crystal	space group	system	method	donor level (0/+) above E_v [eV]	donor level (0/+) below E_c [eV]
tetragonal Ga2MgSiAs4	I-42m, tetragonal	Sn at the Ga position	r2SCAN with HSE06 band edges	1.54	0.01